First-principles data

trigonal Na3O5Os [P3_121] by r2SCAN → ab-plane effective electron mass 18 m₀
monoclinic Cl7Fe2Tl2 [Cm] by r2SCAN+U+rVV10 → electron effective mass at 4° from c* 8.9 m₀, electron mass parallel to the b-axis 28 m₀, conduction-band effective mass at 4° from the a axis 37 m₀
triclinic C14H14N2S3 [P-1] by r2SCAN+rVV10 → me* at 3° from [1−10] 0.68 m₀, me* at 12° from [11−1] 8.2 m₀, me* at 11° from [101] 14 m₀
monoclinic Cl3Ho5O10Te2 [C2/m] by r2SCAN → electron mass parallel to the b-axis 0.55 m₀, electron m* (∥ c) 1.5 m₀, conduction-band effective mass along the bc-plane normal 37 m₀
Li7H5O [Cmcm] by r2SCAN → electron m* (∥ c) 0.33 m₀, me* along a 1.1 m₀, electron mass parallel to the b-axis 4.4 m₀
orthorhombic Ca4F5N [Immm] by r2SCAN → me* along a 0.51 m₀, electron mass parallel to the b-axis 0.60 m₀, electron m* (∥ c) 0.61 m₀
monoclinic InLa2O6Y [P2_1/c] by r2SCAN → electron effective mass at 15° from c* 0.66 m₀, me* perpendicular to that axis 0.63 m₀
Ag2Zr(SeO3)2F2 [Cmce] by r2SCAN → me* along a 0.85 m₀, electron m* (∥ c) 0.96 m₀, electron mass parallel to the b-axis 1.3 m₀